Computed values

## In₁₁GaAl₆As₁₈ [P1]
HSE results
unit-cell edge length a: 9.388 Å
b: 11.11 Å
cell length c: 11.11 Å

## ordered WGe₀.₇₅Si₁.₂₅ [Amm2], Al incorporated on the Si sublattice (AlSi) (next to 3 Ge, 2 Si and 5 W), 20% Al doping
r²SCAN results
unit-cell edge length a: 9.213 Å
b: 4.607 Å
cell length c: 8.035 Å
mean distance between the dopant and its 10 nearest neighbours: 2.671 Å
ΔV/V (per-atom volumes): 1.208 %

## CoPt₂Al [P4/mmm], Cd incorporated on the Al sublattice (CdAl), 1 in every 8 substituted
r²SCAN results
unit-cell edge length a: 3.962 Å
cell length c: 3.582 Å
mean distance between the dopant and its 12 nearest neighbours: 2.767 Å
ΔV/V (per-atom volumes): 1.655 %

## CdZn₂Se₃ [Cc], P incorporated on the Se sublattice (PSe) (site 3 of 3), 1 in every 18 substituted
r²SCAN results
unit-cell edge length a: 7.122 Å
b: 12.32 Å
cell length c: 7.089 Å
mean distance between the dopant and its 4 nearest neighbours: 2.398 Å
ΔV/V (per-atom volumes): -0.692 %

## Nb₃WSi₂C₆ [P3m1], Ta incorporated on the Nb sublattice (TaNb) (site 1 of 3), 1 in every 9 substituted
r²SCAN results
unit-cell edge length a: 3.235 Å
cell length c: 16.82 Å
mean distance between the dopant and its 4 nearest neighbours: 2.056 Å
ΔV/V (per-atom volumes): -0.023 %

## Ta₃Sn [P4/mmm], As incorporated on the Sn sublattice (AsSn), 1 in every 8 substituted
r²SCAN results
unit-cell edge length a: 4.417 Å
cell length c: 3.765 Å
mean distance between the dopant and its 12 nearest neighbours: 2.937 Å
ΔV/V (per-atom volumes): -0.895 %

## chalcopyrite CdSnAs₂, Si incorporated on the Sn sublattice (SiSn), 1 in every 10 substituted
r²SCAN results
unit-cell edge length a: 6.118 Å
cell length c: 11.92 Å
mean distance between the dopant and its 4 nearest neighbours: 2.386 Å
ΔV/V (per-atom volumes): -1.858 %

## LaGaBi₂ [P6/mmm], Ge incorporated on the Bi sublattice (GeBi) (next to 4 Bi and 4 La), 1 in every 24 substituted
r²SCAN results
unit-cell edge length a: 13.64 Å
cell length c: 4.382 Å
mean distance between the dopant and its 8 nearest neighbours: 3.257 Å
ΔV/V (per-atom volumes): -0.837 %

## Sr₂MnGe₂OS₆ [P-42₁m], P incorporated on the O sublattice (PO), 1 in every 4 substituted
r²SCAN results
remark: not the ground state
unit-cell edge length a: 9.618 Å
cell length c: 6.291 Å
mean distance between the dopant and its 2 nearest neighbours: 2.238 Å
ΔV/V (per-atom volumes): 2.748 %

## In7AlAs5Sb3 [Pm], Ge substituting for Sb (site 1 of 3), 1 in 6
r²SCAN results
unit-cell edge length a: 7.620 Å
b: 4.343 Å
cell length c: 14.57 Å
mean distance between the dopant and its 4 nearest neighbours: 2.573 Å
ΔV/V (per-atom volumes): -1.504 %

## Ca₅Pb₃ [P6₃/mcm]
r²SCAN results
unit-cell edge length a: 9.415 Å
cell length c: 6.913 Å
calculated density: 5.144 g cm⁻³
mean nearest-neighbor separation: 3.267 Å
shortest nearest-neighbor distance: 3.223 Å

## BeO [P42/mnm], Pt substituting for Be, 1 in 32
HSE results
unit-cell edge length a: 4.658 Å
cell length c: 2.695 Å
mean distance between the dopant and its 4 nearest neighbours: 2.052 Å
ΔV/V (per-atom volumes): 3.310 %